With r²SCAN+rVV10, we obtain for CmH2Br in R-3m an energy offset ΔE to the next same-spin valence band of 0.98 eV.
Calculations on CmAsO4 in I41/a with r2SCAN yield an O quadrupolar coupling constant CQ (absolute value) of 8.34 MHz and a highest-frequency O NQR line of 2.47 MHz.
With r2SCAN, we obtain for Pd2CuAl in I4/mmm a CIELAB lightness of 81, a CIELAB a* of 1, a color parameter b* of 5 and a C* of 5.
Calculations on Mg2SnS4 in P4122 with r2SCAN yield a B/G of 2.39, a speed of longitudinal sound waves of 5.73 km/s, a vt of 2.97 km/s, an average sound speed v_avg of 3.33 km/s, a Debye temperature θD of 356 K and a κ_min of 0.84 W m-1 K-1.
With r2SCAN, we obtain for Ca2RhIr4B4 in Fmmm a Re εr at 633 nm wavelength of 4.5 and an imaginary permittivity ε″ at 633 nm of 17.
Calculations on K3Ta2S11 in C2/c with r²SCAN+rVV10 shifted to the HSE06 gap yield a refractive index n (λ → ∞) of 2.27, a high-frequency dielectric constant of 5.16, a refractive index n (λ = 589 nm) of 2.43, a long-wavelength birefringence of 0.111, a Δn at 589 nm of 0.161 and a direct absorption onset at α = 1 μm⁻¹ of 2.63 eV.
With r2SCAN, we obtain for MgRh2In in P4/mmm a plasma energy of 5.53 eV, a vF,rms of 7.36 ×10⁵ m/s, a figure of merit ρ0λ of 12.6 ×10⁻¹⁶ Ω m², a minimum plasma energy ħω_p of 5.51 eV, a largest intraband plasma frequency of 5.57 eV and a ρλ along the most favorable axis of 12.5 ×10⁻¹⁶ Ω m².
Calculations on SiO2 in Cmce with r2SCAN yield a number of electrons in occupied 3p states per Si atom of 0.9, a centre of gravity of the occupied Si 3p states with respect to the top of the valence band of -4.78 eV, a number of electrons in occupied 2p states per O atom of 5.2 and a centre of gravity of the occupied O 2p states with respect to the top of the valence band of -2.88 eV.
Calculations on Y3Sb2S in P-3m1 with r²SCAN+rVV10 yield a formation energy from the elements of -1.67 eV atom⁻¹.
Calculations on NiCuAu6 in I4/mmm with r2SCAN yield a reflectance (λ = 450 nm) of 56 %, a reflectance (λ = 550 nm) of 65 %, a reflectance (λ = 633 nm) of 72 % and a reflectance (λ = 650 nm) of 73 %.
With r2SCAN, we obtain for Na9O2Br3 in P-3m1 a formation energy from the elements of -1.29 eV atom⁻¹.
Calculations on Sr3Ce2HfN6 in C2/m with r²SCAN shifted to the HSE06 gap yield a refractive index n (λ → ∞) of 2.78, a high-frequency dielectric constant of 7.73, a refractive index n (λ = 589 nm) of 3.42, a long-wavelength birefringence of 0.236, a Δn at 589 nm of 0.336 and a direct absorption onset at α = 1 μm⁻¹ of 1.91 eV.
Calculations on C4H7BF2N2O2 in P21/c with r²SCAN+rVV10 yield a conduction-band density-of-states effective mass of 8.4 m_0, an effective DOS Nc (T = 300 K) of 6.1e+20 cm^-3, an energy difference between the first and second conduction bands of 0.00 eV, a mh* of 20 m_0, a valence band DOS mass of 16 m_0 and a hole effective density of states (Nv) at room temperature of 1.6e+21 cm^-3.
Calculations on Fe2NiIr5 in I4/mmm with r2SCAN yield a compression modulus of 290 GPa.
With r2SCAN, we obtain for La6Al2O in Fm-3m a DOS(EF) of 0.82 per eV per atom.
With r²SCAN+U, we obtain for Li4MnCr3(PO4)4 in Pm a mh* (∥ b) of 1.2 m_0 and a hole effective mass along a of 29 m_0.
Calculations on TlHg3F7 in C2/m with r²SCAN + SOC yield a VB spin splitting of 0.00 meV, a spin-splitting coefficient αVB of 0.00 eV Å, a magnitude of the conduction-band spin splitting of 0.00 meV and a conduction-band spin-splitting constant α of 0.00 eV Å.
With r2SCAN, we obtain for AuSc6O12 in R-3 a plasma energy of 0.81 eV, a vF,rms of 0.82 ×10⁵ m/s, a figure of merit ρ0λ of 67.3 ×10⁻¹⁶ Ω m², a minimum plasma energy ħω_p of 0.64 eV, a largest intraband plasma frequency of 0.88 eV and a ρλ along the most favorable axis of 58.0 ×10⁻¹⁶ Ω m².
Calculations on Mg3Ag2Ga in P4/mmm with r2SCAN yield a N_4d(EF) of Ag in states/(eV·Ag atom) of 0.027, a N_4s(EF) of Ga in states/(eV·Ga atom) of 0.099 and a N_4p(EF) of Ga in states/(eV·Ga atom) of 0.46.
Calculations on monoclinic CuNb2O6 with r2SCAN yield a second-order elastic constant C44 of 43.8 GPa, a second-order elastic constant C55 of 72.0 GPa, a second-order elastic constant C66 of 78.3 GPa, a second-order elastic constant C15 of 27.0 GPa, a second-order elastic constant C25 of 14.7 GPa and a second-order elastic constant C35 of 14.1 GPa.
Calculations on TlCaSbI6 in P312 with r²SCAN + SOC yield a VB spin splitting of 210 meV, a spin-splitting coefficient αVB of 0.83 eV Å, a magnitude of the conduction-band spin splitting of 16 meV and a conduction-band spin-splitting constant α of 0.46 eV Å.
With r²SCAN+rVV10, we obtain for Cd3Se2S in Cc an average electron effective mass of 0.12 m_0.
Calculations on YScTeS in R3m with r2SCAN yield a compression modulus of 81 GPa.
Calculations on Sc8As3PS3 in R-3m with r2SCAN yield an avg. Bader charge (Sc) of 1.54 e, an avg. Bader charge (As) of -1.85 e, an avg. Bader charge (P) of -1.90 e and an avg. Bader charge (S) of -1.62 e.
With r2SCAN, we obtain for Y4SnC2S in P-6m2 a minimum Y–C interatomic distance of 2.50 Å, a minimum Y–S interatomic distance of 2.84 Å and a minimum Y–Sn interatomic distance of 3.35 Å.
With r2SCAN, we obtain for Ti2Mn3Al in P4/mmm a minimum Ti–Mn interatomic distance of 2.64 Å and a minimum Mn–Al interatomic distance of 2.67 Å.
Calculations on Pd6In2Te in P-62m with r2SCAN yield a ratio of absorption cross-section to particle volume for a small sphere suspended in water at wavelengths of 400 to 700 nm of 21 μm²/μm³ and a ratio of absorption cross-section to particle volume for a small sphere suspended in water at wavelengths of 700 to 1350 nm of 4.3 μm²/μm³.
Calculations on La3Pt2Ga3 in Cmcm with r2SCAN yield a DOS at the Fermi level (SOC included) of 0.70 per eV per atom.
With r2SCAN, we obtain for LaSc2 in C2/m an average volume of lanthanum atoms by Bader partitioning of 34.5 Å³ and an average volume of scandium atoms by Bader partitioning of 25.5 Å³.
With r2SCAN, we obtain for Y2ZnGa in P4/mmm a N_4d(EF) of Y in states/(eV·Y atom) of 1.06, a N_3d(EF) of Zn in states/(eV·Zn atom) of 0.018, a N_4s(EF) of Ga in states/(eV·Ga atom) of 0.024 and a N_4p(EF) of Ga in states/(eV·Ga atom) of 0.27.
With r2SCAN, we obtain for AgScP2O7 in P21/c an electron effective mass in a direction tilted 7 degrees from the a axis of 0.55 m_0, an electron effective mass along the b axis of 0.70 m_0 and a me* (7° from c*) of 0.74 m_0.
With r2SCAN, we obtain for V12IrSn3 in Pmmm a modulus of rigidity of 73.4 GPa, a modulus of elasticity in tension of 187 GPa, a negative ratio of transverse to axial strain of 0.28, a crystal density of 8.12 g/cm3, a bulk modulus of 140 GPa and a universal elastic anisotropy (AU) of 0.42.